Calculated properties

Task: estimate the PBEsol+D4 result for NaCl-type neptunium monosulfide.
Answer: magnetization M 1.87 μ_B/atom

Task: estimate the HSE12s result for HfP2O6Cl2 (P-3m1) (remark: doubtful: the k-points may have missed a band edge, or a crossing of bands).
Answer: electron effective mass m* 1.13 m₀

Task: estimate the r2SCAN result for a neutral Li interstitial in GdH3 (P-3c1) (24-atom cell) (remark: doubtful).
Answer: spin polarization around the Fermi energy -0.10 %

Task: estimate the r2SCAN+SOC result for the (001) face of LaSn (Cmcm) (6.6 Å thick).
Answer: electronic density of states near the Fermi level (within about 0.2 eV) 1.164 states/eV per atom